First-principles data

At the r2SCAN+rVV10 level, the (0 0 1) surface plane of Bi<sub>2</sub>SSe<sub>2</sub> [Pnma, #62] (5.8 Å thick film) shows an electron affinity of 4.46 eV.
At the WC level, the (0 0 1) surface plane of Nb<sub>3</sub>WMo<sub>2</sub> [Imma, #74] (20.3 Å thick film) (remark: doubtful: it includes the strain energy of another functional's geometry) shows a surface energy of 3.02 J/m².